Calculated properties

Calculations on a C dangling bond (backed by three Si) near the interface of SiO2 on the polar faces of 4H-SiC (0.8 Å into the 4H-SiC from interface 2, the C face, (000-1), of 4H-SiC against SiO2, total charge 0, reaction: C-F + H2O → C-OH + HF) with HISS (remark: one path at one site in one model; not checked against measurements) yield an activation energy for the reverse reaction, E<sub>a</sub>,r of 3.92 eV.
Calculations on As<sub>Si</sub>-B<sub>Si</sub> in low quartz (silicon dioxide) (charge -1, spin 1/2, about C1 symmetry, nucleus: As with 4 O at 1.75 to 1.89 Å, part of the defect and with the most spin) with HSE06 (remark: this charge is never the stable one; the isotropic part lacks core polarization; in a test radical the isotropic part was over 25% off the all-electron value) yield a ⁷⁵As hyperfine principal component A<sub>1</sub> (ordered by increasing magnitude) of 3589 MHz, an intermediate-magnitude principal value of the ⁷⁵As hyperfine tensor of 3640 MHz and a ⁷⁵As A-tensor principal value A<sub>3</sub> (ordered by increasing magnitude) of 3861 MHz.
Calculations on the reaction N-H* + Hf(MeCp)2Me(OMe) → N-Hf(MeCp)2(OMe)* + CH4 (Hf(MeCp)2Me(OMe) = methoxo(methyl)bis(methylcyclopentadienyl)hafnium) on AlN(0001) with three NH<sub>2</sub> and one NH<sub>3</sub> per four surface Al atoms (1.00 nm² periodic slab, gas held at 10 Pa) with transition-state theory on r²SCAN+rVV10 (remark: this method missed its lab check on sticking probabilities; an approximate top, which may be no true saddle; the polar slab has an unscreened field; the saddle may be that of another motion) yield an Arrhenius activation energy E<sub>a</sub> with the adsorbed state as initial state, T = 250 °C of 2.06 eV, a log₁₀ of the Arrhenius prefactor for the surface reaction starting from the adsorbed state, in s⁻¹, at 250 °C of 11.4, a log k (base 10, k in s⁻¹) for the surface reaction from the adsorbed state at 250 °C of -8.5, a log10 of the reverse rate constant in s⁻¹ at 250 °C of -2.3 and a log10 of the probability of reaction per gas-surface collision at 250 °C of -19.7.
Calculations on the Si–Si cleavage step in silicon wet etching by aqueous HF with H<sub>3</sub>O⁺ (cluster model SiH(SiH<sub>3</sub>)<sub>2</sub>-SiH<sub>3</sub>) (3 extra explicit H2O, [preassociated etchant] = 1 M, associative mechanism) with ωB97M-V/SMD//B3LYP-D4 (remark: this method missed its lab check; the change with temperature is unreliable) yield an effective activation Gibbs energy at 80 °C (maximum rise above the lowest preceding minimum, reactants included) of 155.2 kJ mol⁻¹ and a decadic logarithm of the Eyring–Polanyi rate per bond in s⁻¹ at 80 °C with the pre-formed etchant complex at 1 mol dm⁻³ of -10.1.
With rev-vdW-DF2, we obtain for the Ni(PF<sub>3</sub>)<sub>2</sub> adsorbate on the Ni/Si-terminated NiSi(111) facet (remark: this method missed its lab check) a formation energy relative to Ni(s), HF(g), PH<sub>3</sub>(g) and H<sub>2</sub>(g) of -5.33 eV.
Calculations on ZrO<sub>2</sub> with the monoclinic P21/c structure, Zn acceptors on 6.25% of the cation sublattice, O-site vacancies (3.12%) providing charge compensation (fully relaxed, single Zr<sub>30</sub>Zn<sub>2</sub>O<sub>62</sub> SQS) with r²SCAN+rVV10 yield an average transverse effective charge Z*<sub>T</sub> of Zn of 2.43 e, an average transverse effective charge Z*<sub>T</sub> of Zr of 5.24 e and an average transverse effective charge Z*<sub>T</sub> of O of -2.62 e.
With ωB97X-D3(BJ), we obtain for gaseous SiCpCl3⁻ (doublet, anion of: trichloro(cyclopentadienyl)silane) a smallest angle between the Si–Cl and Si–Cp vectors of 81 deg and a largest Cl–Si–cyclopentadienyl angle of 112 deg.
With HSE06 on r²SCAN geometries, we obtain for an O atom (bonded to 1 In, 1 Ga and 1 Zn; 2.84 Å from the defect) at interstitial H (charge -1; as H on metal; nearest metals Zn at 1.7 Å, Zn at 1.7 Å, In at 2.7 Å, In at 3.2 Å and Zn at 3.4 Å) in amorphous In-Ga-Zn oxide (In:Ga:Zn = 2:1:2) (remark: such values missed their lab check; a learned potential made the glass; usually not the lowest form at this charge) a ¹⁷O quadrupolar coupling constant C_Q of 5.70 MHz.
Calculations on a substitutional sulfur impurity on a host site 4.6 Å below the stepped (211) face of iridium with r²SCAN+rVV10 on rescaled rev-vdW-DF2 geometries (remark: the same calculation in rev-vdW-DF2 missed its lab check on pure metals) yield an E<sub>f</sub>(S_Ir) referenced to H<sub>2</sub>S(g) − H<sub>2</sub>(g) and solid Ir of 2.71 eV.
With ωB97X-D3(BJ), we obtain for the protonolysis reaction RhCl3(g) + HI(g) → RhCl2I(g) + HCl(g) a distance between the newly bonded Rh and I atoms in the first product of 2.46 Å, a Mayer bond order (MBO) of the newly formed Rh–I bond in the first product of 1.20, a Hirshfeld atomic charge of rhodium in product 1 of 0.39 e, a H–Cl internuclear separation for the new bond in the second-listed product of 1.28 Å and a Mayer bond index for the H-Cl bond formed in the second product of 0.99.
With HSE06 on r²SCAN geometries, we obtain for a knocked-on silicon atom in silicon carbide (SiC) [P6<sub>3</sub>mc, #186] (single 22.6 eV recoil event, 4H structure, one of the nonequivalent lattice sites, 4-fold coordinated by C, 192-atom simulation cell, T = 0 K, initial velocity ~3° from directly toward a bonded atom, at 3° to a nearest-neighbor direction and 109° to the c-axis, aimed 0.1 Å wide of the C atom 1.9 Å ahead) (remark: not checked against measurements) a maximum potential energy along the trajectory relative to the perfect crystal of 18.51 eV.
With CCSD(T)//ωB97X-D3(BJ), we obtain for the abstraction reaction Zn(C<sub>2</sub>H<sub>5</sub>)<sub>2</sub> + H → Zn(C<sub>2</sub>H<sub>4</sub>)(C<sub>2</sub>H<sub>5</sub>) + H<sub>2</sub> in the gas phase (remark: the same calculation in ωB97M-V missed its lab check on activation energies; its basis overbinds saddles with such heavy atoms, so the barrier is probably too low) an enthalpy of activation at 298 K (doublet pathway, from separated reactants) of 26.4 kJ mol⁻¹.
With r²SCAN + Boltzmann transport with a constant mean free path, we obtain for CuHfSiAs [P4/nmm, #129] (r2SCAN lattice parameters and atomic positions) (remark: this method missed its lab check; a component's sign depends on the scattering that is assumed; the bands' parts of the mean Hall coefficient nearly cancel, so unequal scattering could change even its sign; so anisotropic that a polycrystal's value can lie far from the mean) an ordinary R<sub>H</sub> at 295 K (H ∥ a, low-field limit, negative if electron-like) of -9.24 ×10⁻¹⁰ m³/C, an ordinary weak-field Hall coefficient at 295 K with the field along the c axis (negative for electron-like carriers) of -0.433 ×10⁻¹⁰ m³/C and a low-field ordinary Hall constant at 295 K, averaged over field directions (positive if hole-like) of -6.31 ×10⁻¹⁰ m³/C.
With r2SCAN, we obtain for P on N's site at the threading mixed (a+c) dislocation in GaN [P63mc] (Burgers vector 1/3⟨11-23⟩, line along [0001], glide plane (1-100), lowest core structure found, one defect per 10.4 Å of line) a P nearest-neighbour distance at the dislocation core (q = 0) of 1.83 Å, a net atomic charge of P at the dislocation core from Löwdin population analysis, charge state 0 of 0.24 e, a core-centre distance of the minimum-energy site, charge 0 of 3.6 Å and an excess Voronoi volume, in the undecorated dislocation core, of the lowest-energy site for defect charge 0 of 15.9 %.
Calculations on Co_i (intralayer) in free-standing monolayer 2H-MoTe<sub>2</sub> with dielectric-dependent range-separated hybrid r²SCAN (remark: the defect holds the carrier little better than the perfect sheet does; a charge is only barely stable; such values missed their lab check) yield a (0/1-) acceptor level above the valence band of 1.76 eV, a (0/1-) acceptor level below the conduction band of 0.15 eV, a Fermi-level position of the 0/-1 charge-state transition, with the vacuum level as zero of -3.64 eV, a (1-/2-) double acceptor level above the valence band of 2.00 eV, a (1-/2-) double acceptor level below the conduction band of -0.09 eV and a Fermi-level position of the -1/-2 charge-state transition, with the vacuum level as zero of -3.40 eV.
With harmonic transition-state theory on RPBE//rev-vdW-DF2, we obtain for the reaction Mo((CH3)3CN)2* + O* → Mo(CH3C(CH2)(CH3)N)((CH3)3CN)* + OH* on Mo(110) (remark: a ligand is bound by another atom than usual) a lg(k<sub>f</sub>/s⁻¹) at 200 °C, site-normalised, unit coverages of -2.0, a lg(k<sub>f</sub>/s⁻¹) at 300 °C, site-normalised, unit coverages of 0.6, a lg(k<sub>f</sub>/s⁻¹) at 400 °C, site-normalised, unit coverages of 2.4 and a common logarithm of the rate constant of the back reaction in s⁻¹ per site, at 300 °C and unit coverages of 5.9.